Computed values

HSE06 gives the C_Al–Ca_Al center in corundum (Al2O3) (charge -3, spin 1/2, about C1 symmetry, nucleus: O with 1 C at 1.46 Å and 3 Al at 1.88 to 2.07 Å, 1.46 Å from the atom with the most spin) an a_iso(¹⁷O) of -16.8 MHz, a uniaxial hyperfine constant b of the oxygen-17 nucleus (A∥ = a + 2b) of -9.18 MHz, a ¹⁷O NQCC of -6.26 MHz, a η_EFG of 0.55, a net unpaired spin inside the atomic Voronoi polyhedron of 0.052 electrons and a spin-up minus spin-down s occupation in the atom's PAW sphere of 0.002 electrons.

PBEsol on HSE06 geometries predicts that the Sc_Hf–Li_i center in monoclinic HfO2 (charge +1, spin 1/2, about C1 symmetry, nucleus: O with 3 Hf at 2.03 to 2.18 Å, 2.79 Å from the atom with the most spin) has an a_iso(¹⁷O) of -4.57 MHz, a uniaxial hyperfine constant b of the oxygen-17 nucleus (A∥ = a + 2b) of -9.18 MHz and a net unpaired spin inside the atomic Voronoi polyhedron of 0.058 electrons.

DD-PBE0 on HSE06 geometries predicts that Ni on Zr's site in monoclinic ZrO2 (P21/c) (charge +2, spin 1, about C1 symmetry, nucleus: O with 3 Zr at 2.15 to 2.23 Å, 2.57 Å from the atom with the most spin) (remark: a lower, rearranged state exists) has an a_iso(¹⁷O) of -22.9 MHz, a uniaxial hyperfine constant b of the oxygen-17 nucleus (A∥ = a + 2b) of -59.5 MHz, a ¹⁷O NQCC of -12.6 MHz and a net unpaired spin inside the atomic Voronoi polyhedron of 0.767 electrons.

DD-PBE0 on HSE06 geometries gives the Mg_Si–Mg_Si center in quartz (SiO2) (P3_221) (charge -1, spin 1/2, about C1 symmetry, nucleus: O with 1 Si at 1.56 Å and 1 Mg at 1.88 Å, 2.49 Å from the atom with the most spin) an a_iso(¹⁷O) of -13.7 MHz, a uniaxial hyperfine constant b of the oxygen-17 nucleus (A∥ = a + 2b) of -4.64 MHz, a ¹⁷O NQCC of -2.33 MHz and a net unpaired spin inside the atomic Voronoi polyhedron of 0.024 electrons.